[r²SCAN+rVV10 on rescaled r²SCAN geometries] TaN (P-62m), interstitial P, P takes a site of N and pushes that atom out, under 1 bar of P2, if no compound forms (remark: not checked against measurements; the small cell strains the interstitial, raising its energy): log10 of the phosphorus solubility (atoms per host atom) at 100 °C = -55.6, log10 of the phosphorus solubility (atoms per host atom) at 400 °C = -33.0, log10 of the phosphorus solubility (atoms per host atom) at 800 °C = -22.4
[rev-vdW-DF2] surface step SiHN(C(CH3)(NCH3))(CH3)* → SiN(C(CH3)(NCH3))(CH3)* + H* on the Ni/Si-terminated NiSi(010) surface (axes b < a < c) (remark: not checked against measurements): energy change of the surface reaction, each species adsorbed on its own = -0.22 eV
[r²SCAN on PBEsol geometries] Mo (Im-3m, #229), randomly distributed F_Mo substitutional defects, 3.0 per 100 lattice sites (remark: many defects may have changed form on relaxing): estimated relative weight of Mo states in the Fermi-level PDOS = 99 %, estimated relative weight of F states in the Fermi-level PDOS = 1 %
[HSE] AlN, Zr-O pair (Zr_Al–O_N), charge 0, spin 1, about Cs symmetry, nucleus: Al with 4 N at 1.84 to 1.90 Å, 3.26 Å from the atom with the most spin, mean of 2 alike (remark: the ground state is unsure; the isotropic part lacks core polarization): isotropic ²⁷Al HFCC = 13.1 MHz, b(²⁷Al) = (A∥ − A_iso)/2 = 0.87 MHz
[B3LYP-D4/C-PCM] fourth transition state in the aqueous oxidation of the Si-Si bond of SiF3-SiH2SiH3 (a cluster model of silicon) by HO2⁻, 3 further explicit waters, etchant at 1 mol/L, multistep oxidation; at this point: 2 Si-O bonds form, Si-Si breaks, O-O breaks and H transfer: Si-Si bond distance (bond to the leaving group) = 2.462 Å, absolute value of the imaginary frequency = 399 cm-1
[binary-encounter-Bethe (BEB) theory on G0W0 levels//ωB97X-D3(BJ)] gaseous CFCl3, name: trichlorofluoromethane (remark: not checked against measurements): Maxwellian electron-impact ionization rate coefficient at Te = 2 eV = 1.5e-16 m³/s, Maxwellian electron-impact ionization rate coefficient at Te = 3 eV = 1.6e-15 m³/s, Maxwellian electron-impact ionization rate coefficient at Te = 5 eV = 1.3e-14 m³/s, Maxwellian electron-impact ionization rate coefficient at Te = 10 eV = 7.6e-14 m³/s
[transition-state theory with Eckart tunneling on PBE0-D3(BJ)//ωB97X-D3(BJ)] gas-phase reaction HfCpCl3 + Si(OCH3)(OSiH3)3 → Hf(CH3O)Cl3 + Si(OSiH3)3(cyclo[CHCHCHCHCH]), second reactant: a molecular model of a methoxy group; surface modeled: silica (remark: not checked against measurements; another of the model's groups binds in the highest saddle, which may lie too low): log10 k at 100 °C (high-pressure limit, k in cm³ molecule⁻¹ s⁻¹) = -36.0, log10 k at 200 °C (high-pressure limit, k in cm³ molecule⁻¹ s⁻¹) = -32.2, log10 k at 300 °C (high-pressure limit, k in cm³ molecule⁻¹ s⁻¹) = -29.7, log10 k at 400 °C (high-pressure limit, k in cm³ molecule⁻¹ s⁻¹) = -27.9
[r²SCAN] amorphous ternary oxide containing indium and gallium in a mole ratio of 1 to 5, O atom (bonded to 1 In and 2 Ga; 3.61 Å from the defect) at an O vacancy (charge 0; the missing O was bonded to 3 Ga; nearest metals Ga at 1.9 Å, Ga at 2.2 Å, Ga at 2.4 Å, Ga at 2.6 Å and Ga at 3.9 Å) (remark: such values missed their lab check; a learned potential made the glass): nuclear quadrupole coupling constant C_Q of ¹⁷O = 4.41 MHz, electric field gradient asymmetry parameter = 0.20
[r²SCAN on HSE06 geometries] HfZrO4 (Pc), Y on Zr's site next to a vacancy of O, polar orthorhombic phase, Hf and Zr in alternate (001) planes, charge 0, spin 1/2, on the O site with 1 Hf and 2 Zr at a mean 2.11 Å, about C1 symmetry, nucleus: O with 2 Hf at 2.08 to 2.16 Å, 1 Zr at 2.13 Å and 1 Y at 3.00 Å, 4.78 Å from the atom with the most spin: eQV_zz/h at the ¹⁷O nucleus = 1.19 MHz, site spin magnetisation (Voronoi-cell integration) = 0.041 electrons
[rev-vdW-DF2] reaction Al(dmap)(CH3)2* → Al(dmap)(CH3)* + CH3* on Al-terminated θ-CuAl2(001) precovered with 3.3 dmap per nm², 1.83 nm² cell, dmap: 1-dimethylamino-2-propoxide (remark: the surface itself rearranges; the layer rearranges into a higher form than its reference, and a lower one may exist): TS Al···C distance (bond cleavage) = 2.55 Å, imaginary frequency of the transition state (magnitude, rigid slab) = 77 cm-1, zero-point energy correction to the forward activation energy = -0.01 eV
[rev-vdW-DF2] complex of Zr_Mo and a nearby H adatom in unsupported monolayer 2H-MoSe2 (remark: depends on the cell's size; the same atoms are lower as another defect; such values missed their lab check): E(+/0) - E_VBM = -0.23 eV, E_CBM - E(+/0) = 1.73 eV, vacuum-aligned ε(+1/0) = -5.77 eV
[r²SCAN] Ge (Fd-3m, #227), Pt_Ge at a Lomer edge dislocation, Burgers vector 1/2⟨110⟩, line along ⟨110⟩, glide plane (001), core structure: 5/7 ring, one defect per 16.1 Å of line (remark: the crystal between the cell's cores is strongly sheared): dNN(Pt) at the dislocation core, q = 0 = 2.37 Å, net atomic charge of Pt at the dislocation core from Löwdin population analysis, charge state 0 = 0.39 e, separation between the most favourable binding site and the centre of the dislocation core in charge state 0 = 8.9 Å, ΔV/V (Voronoi) of its most favorable site in the clean core (q = 0) = 2.0 %
[r²SCAN+rVV10 on rescaled rev-vdW-DF2 geometries] diffusion of subsurface B toward the Rh(100) surface, 1.7 B atoms/nm², from its most stable site 2.15 to 4.3 Å deep to that up to 2.15 Å deep (remark: not checked against measurements): overall classical barrier height (ZPE excluded) = 1.91 eV
[LDA] polar orthorhombic (Pca21) Hf0.5Zr0.5O2 with Gd on 6.25% of the cation sites and compensating vacancies on 1.56% of the O sites, (001) film at +2% biaxial strain, one quasi-random Hf15Zr15Gd2O63 cell, uniform polarization reversal with the polar and spacer layers swapping roles (remark: not checked against measurements): reaction energy of polarization switching, E_final − E_initial, without dopant rearrangement = 13.0 meV per formula unit, ferroelectric polarization Ps along c, half of the total reversal 2P_s = 45.2 μC/cm²
[r²SCAN+rVV10] bare, unpassivated (-111) surface of the monoclinic polymorph of HfO2, O atom (bonded to C, and to Hf of the surface) of intact adsorbed CF3COOH, coverage 0.76 per nm² (remark: at best metastable, as a reacted form is lower; a bond of the surface opens): oxygen–carbon bond length = 1.31 Å, O(adsorbate)-Hf(surface) bond distance = 2.05 Å, vertical offset Δz from the highest non-H atom of the pre-adsorption surface = 0.7 Å
[LAK on r²SCAN geometries] amorphous Ga-Zn oxide (Ga:Zn = 1:5), Zn atom (bonded to 4 O; 3.19 Å from the defect) at interstitial H (charge -1; as H on metal; nearest metals Zn at 1.7 Å, Zn at 1.7 Å, Ga at 2.9 Å, Zn at 3.2 Å and Zn at 3.2 Å) (remark: such values missed their lab check; a learned potential made the glass; usually not the lowest form at this charge): ⁶⁷Zn quadrupole coupling C_Q (eQV_zz/h) = 22.7 MHz